Simulation summary

Compound & Space group & Functional & Remark & Formation energy [eV per atom] \\
\hline
MgScAu & P-62m & r2SCAN+SOC & - & -0.69 \\
Sc4AuAg2Cd & R-3m & PET-OMAD-S (machine-learned potential) & - & -0.46 \\
orthorhombic Ga$_{3}$CoZr$_{4}$ & Pmm2, orthorhombic & PBEsol & - & -0.56 \\
YTiPt2 & P4/mmm & MS2 & doubtful: it includes the strain energy of another functional's geometry & -0.96 \\